| formula | symmetry | system | expt. | theory | remark | result |
|---|---|---|---|---|---|---|
| Ni₅In₃ | Cmmm, orthorhombic | - | - | PBEsol | - | volume per atom 13.7 Å³ per atom |
| Au7Zn | Fm-3m | Li substituting for Zn, 1 in 4 | - | SCAN+rVV10 | - | density of states within about 0.4 eV of the Fermi energy 0.301 states/eV per atom |
| Co₂PtAl₃ | P4/mmm, tetragonal | - | - | optB86b-vdW | - | density of states within about 0.2 eV of the Fermi energy 0.336 states/eV per atom |
| InGa2BNP3 | P1 | - | - | PBEsol | - | theoretical band gap E_g 0.43 eV |
| ordered Cd₀.₇₅Hg₀.₂₅Se₀.₅Te₀.₅ | Pm, monoclinic | point defect Sb(Se) (next to 3 Cd and 1 Hg), 1 in 8 | - | PBEsol | - | substitution energy E_sub 1.67 eV |
| AgCu₃In | P1̄, triclinic | - | - | HSE06 | - | density of states within about 0.4 eV of the Fermi energy 0.240 states/eV per atom |
| Fe₃B₄ | Immm, orthorhombic | point defect C(B) (9-fold site), 1 in 20 | - | r2SCAN | - | substitution energy E_sub 1.89 eV |
| Cs2NiCl5 | I4mm | - | - | PET-OMat-S (machine-learned potential) | without LO-TO splitting | top zone-centre optical mode 338 1/cm |
| La8AsSe4S3 | R-3m | Sr substituting for La (next to 3 S and 3 Se), 1 in 16 | - | r2SCAN | - | density of states within about 0.4 eV of the Fermi energy 0.491 states/eV per atom |
| alpha-titanium | P6₃/mmc, hexagonal | point defect Co(Ti), 1 in 36 | - | r2SCAN | - | density of states within about 0.4 eV of the Fermi energy 1.196 states/eV per atom |
| cadmium telluride | Pbca, orthorhombic | - | CdTe (F-43m): formation enthalpy -92.47 kJ/mol | r2SCAN | - | E_f -0.52 eV atom⁻¹ |
| Ti2Rh6B | Fm-3m | Nb substituting for Ti, 1 in 8 | - | PBEsol | - | substitution energy E_sub 0.58 eV |
| In₃N₂P | Cc, monoclinic | point defect Pᵢ⁰, 36-atom cell, from the pure elements | - | r2SCAN | - | energy of formation 2.89 eV |
| Fe7Co2 | P-3m1 | (10-10) surface, 10.3 Å film | - | PBEsol | - | work function 4.36 eV |
| Ti2GaC MAX phase | P63/mmc | (10-10) surface, 5.3 Å film | - | HSEsol | doubtful: it includes the strain energy of another functional's geometry | surface energy 2.87 J/m² |
| LaCu₂Bi₂S₂O₄ | I4/mmm, tetragonal | point defect V(S)⁰, 33-atom cell, from the pure elements | - | r²SCAN+D3(BJ) | - | energy of formation 1.77 eV |
| ZrNiZn₃ | P2₁/m, monoclinic | - | - | LDA | doubtful: it includes the strain energy of another functional's geometry | E_f -0.27 eV atom⁻¹ |
| K₂LaO₆At | Fm3̄m, cubic | - | - | r2SCAN | - | volume per atom 16.3 Å³ per atom |
| CsK₅S₆ | Amm2, orthorhombic | - | - | PET-OMAD-S (machine-learned potential) | - | bulk modulus B 19 GPa |
| pyrochlore Y₂V₂O₇ | - | point defect Mo(Y), 1 in 8 | - | r2SCAN | - | density of states within about 0.4 eV of the Fermi energy 0.208 states/eV per atom; spin polarisation near the Fermi level 99.57 %; net μ_spin per cell 11 μ_B; highest spin moment of any atom 1.375 μ_B |
| Y₄Zn₃Al | Pmmm, orthorhombic | point defect V(Al)⁰, 32-atom cell | - | SG4 | - | density of states within about 0.4 eV of the Fermi energy 0.861 states/eV per atom |
| Cs₂MoOBr₅ | I4mm, tetragonal | - | - | PBEsol | - | hole effective mass m_h* harmonically averaged over directions 2.116 m_e; highest spin moment of any atom 0.435 μ_B |
| vanadyl molybdate | P4/n, tetragonal | point defect Ta(Mo), 1 in 4 | - | r2SCAN | doubtful | substitution energy E_sub -2.42 eV |
| ordered In₀.₄Ga₀.₆As₀.₄Sb₀.₆(100) surface | Imm2, orthorhombic | 8.6 Å film | - | TASK | - | electron affinity χ 3.62 eV |
| LaYIn₆ | P4/mmm, tetragonal | point defect K(La), 1 in 4 | - | r²SCAN+SOC | - | substitution energy E_sub 2.43 eV |
| CrMn₂Ni(110) surface | Fm3̄m, cubic | 8.0 Å film | - | r2SCAN | - | magnetic moment 3.15 μB per atom |
| L12 Ni₃Fe(311) surface | - | 4.2 Å film | - | LDA | - | density of states within about 0.2 eV of the Fermi energy 1.088 states/eV per atom; spin polarisation near the Fermi level -68.21 %; highest spin moment of any atom 3.047 μ_B |
| SrHN | I4mm, tetragonal | - | - | LDA | doubtful: it includes the strain energy of another functional's geometry | E_f -0.94 eV atom⁻¹ |
| MgLa₂Pd₃As₄ | C222, orthorhombic | point defect Cu(Pd) (4-fold site), 1 in 9 | - | PBEsol | - | density of states within about 0.4 eV of the Fermi energy 0.311 states/eV per atom |
| ordered TaVSi₂As₀.₅P₁.₅ | I4mm, tetragonal | - | - | HSE06 | - | theoretical band gap E_g 0.00 eV |
| MoRu₂ | P6₃/mmc, hexagonal | - | - | HSEsol | - | theoretical band gap E_g 0.00 eV |
| Ca2NiCu | R3m | (11-20) surface, 4.0 Å film | - | PBEsol | - | density of states within about 0.2 eV of the Fermi energy 0.733 states/eV per atom |